We ran transition-state theory on optB88-vdW//r2SCAN+rVV10 (no better than guessing on published processes) on the initial uptake of HfI4 after the inhibitor acetylacetone (enol) (100 Pa; a layer with a one-molecule gap in each cell wherever it stays) on clean Ru(0001) vs. amorphous HfO2 with 6.7 OH/nm² (P_prec = 10 Pa) (remark: r2SCAN+rVV10 missed its lab check on sticking probabilities; first steps on ideal surfaces, not a film's selectivity; one patch of a glass that a learned potential made; this approach missed its lab check on selectivity; uptake on HfO2 is rough; uptake on Ru(0001) may be too high) and found that its lg of the substrate-to-substrate uptake rate ratio, Ru(0001) divided by HfO2, T = 250 °C is 3.6 and its lg of the substrate-to-substrate uptake rate ratio, Ru(0001) divided by HfO2, T = 350 °C is 3.9.